DFT results

At the r²SCAN level, a Zn atom (bonded to 3 O; to 4 O without the defect; 3.23 Å from the defect) at an O vacancy holding one H (charge +1; as H on metal; the missing O was bonded to 2 In and 1 Ga; nearest metals In at 2.0 Å, In at 2.2 Å, Ga at 2.9 Å, Ga at 3.1 Å and Zn at 3.2 Å) in amorphous InGaZnO4 of low density (5.53 g/cm³) (remark: not checked against measurements; a learned potential made the glass; without the cell's charged background, about 0.2 eV higher per unit of positive charge; with the core hole its sign may differ) shows a ΔE_B(Zn 1s, initial state) with respect to the pristine-film Zn average of 0.73 eV and a Zn 1s binding energy shift without final-state effects, relative to the same atom in the absence of the defect of 0.19 eV.

At the PBEsol on HSE06 geometries level, a Mn substitutional on Si (Mn_Si) in 4H-silicon carbide (4H polytype, charge 0, spin 3/2, on the hexagonal site of Si, about C3v symmetry, nucleus: Si with 4 C at 1.85 to 1.89 Å, 3.09 Å from the atom with the most spin, mean of 3 alike) (remark: may be spin-contaminated; the isotropic part lacks core polarization) shows an isotropic HFCC of ²⁹Si of -2.73 MHz and a ²⁹Si dipolar hyperfine coupling T (A∥ = a_iso + 2T) of -0.53 MHz.

According to GGA-PBEsol, aluminum-doped Hf₀.₅Zr₀.₅O₂ in the polar Pca2_1 phase, Al on 12.5% of cation sites with compensating V_O on 3.12% of O sites ((111) layer strained biaxially by 0%, random alloy modelled by a single Hf₁₄Zr₁₄Al₄O₆₂ SQS, no domain walls, long axis as 1 and polarization direction as 3, fluorite taken as the nonpolar reference) (remark: not checked against measurements; a more distorted form of the stress-free polar phase is lower; linear only in small strains) has a C11 of 295 GPa, a C22 of 354 GPa, a C33 of 341 GPa, a C23 of 115 GPa, a C13 of 94 GPa and a C12 of 118 GPa.

According to ωB97M-V//ωB97X-D3(BJ), gaseous MoOCl(OtBu)⁻ (doublet, anion of: (tert-butoxo)chlorooxomolybdenum) has an electronic energy of the S = 3/2 state relative to the S = 1/2 state of 0.34 eV.

At the HSE06 ΔSCF on r2SCAN geometries level, a complex of a Ga substitutional on Al and interstitial H (Ga_Al–Hᵢ) in α-aluminum oxide (charge -1, atom: Al with 1 H at 1.75 Å and 6 O at 1.87 to 2.09 Å, 1.8 Å from the defect) (remark: such values missed their lab check, which had only other elements) shows an Al 2p core-level binding energy shift from the defect-free crystal of -0.30 eV.

According to harmonic transition-state theory on RPBE//rev-vdW-DF2, the fragmentation of surface-bound CCHCHCCHC into surface-bound CHCCHCHC and a carbon adatom on the silicon-terminated (021) face of C49 TiSi₂ (axes chosen so that a < c < b) has a lg(k_fwd/s⁻¹) at 200 °C of -4.3, a lg(k_fwd/s⁻¹) at 300 °C of -1.2, a lg(k_fwd/s⁻¹) at 400 °C of 0.9 and a log10(k_rev/s⁻¹) at 300 °C, per site at unit coverages of -1.6.

According to HSE, F_O in amorphous In-Ga oxide (In:Ga = 3:1) (O site originally coordinated by Ga (2.01 Å) and three In (2.07, 2.08, 2.28 Å), E_F at the CBM, referenced to ½F₂ and ½O₂) (remark: a learned potential made the glass; not checked against measurements; one site in one model) has a defect formation energy E^f[X^q] for q = +1 of -0.96 eV.

According to r²SCAN, S on O's site next to interstitial F in alpha-quartz SiO2 (space group P3221) (charge +1) (remark: such values missed their lab check) has an oxygen 1s initial-state core-level shift (CLS) in binding energy with respect to the pristine crystal, for the one atom with the lower value among 2 inequivalent types 3.3 Å from the center of the defect of 0.75 eV, an initial-state O 1s core-level binding energy shift relative to the pristine crystal for an atom 3.3 Å from the defect center (higher value of 2 inequivalent site types at that distance) of 1.26 eV, an oxygen 1s initial-state core-level shift (CLS) in binding energy with respect to the pristine crystal, for the one atom with the lower value among 2 inequivalent types 3.4 Å from the center of the defect of 0.72 eV and an O 1s BE(defective) − BE(pristine), initial state only, 2-atom mean for the higher-valued of 2 kinds of site at 3.4 Å from the defect centre of 1.39 eV.

At the ωB97X-D3(BJ) level, the reactant adduct in the vapor-phase protolysis step TaF₅ + CH₃OH → Ta(CH₃O)F₄ + HF (in the singlet electronic state) shows a S − ΣS(free reactants) at 298 K, 1 bar of -146.0 J/(mol K) and a q_Hirshfeld (first reactant fragment) of -0.28 e.

According to r2SCAN+rVV10, the removal of one surface atom as CF(g) on F-covered diamond(100) at 7.9 F atoms/nm², starting from the clean (2×1) symmetric-dimer surface (A = 1.01 nm² per surface cell) (remark: not checked against measurements; an upper bound; its electronic state is in doubt; r2SCAN+rVV10's magnetism here may be an artefact) has an energy required for removal at the least strongly held site found, any ligands being taken from the surface of 8.33 eV.

At the DFT-LDA level, Ca-Ti co-doped wurtzite AlN with 8.33% Ca and 8.33% Ti on the cation sites ((0001) film, ε_xx = ε_yy = +2%, single SQS cell (Al₄₀Ca₄Ti₄N₄₈), single ferroelectric domain) (remark: not checked against measurements) shows an e33 piezoelectric coefficient of 2.43 C/m2, an e31 piezoelectric coefficient of -0.55 C/m2, an e15 piezoelectric coefficient of -0.22 C/m2 and an e31,f of -1.82 C/m2.

According to r2SCAN on r2SCAN+rVV10 geometries, a Br atom (bonded to Zr; one of 4 alike) of gaseous zirconium tetrabromide (ZrBr4) (isolated molecule) has a Bader atomic charge q(Br) in the electronic ground state of -0.54 e and a q_Bader(Br) with the core hole (hole charge included) of 0.14 e.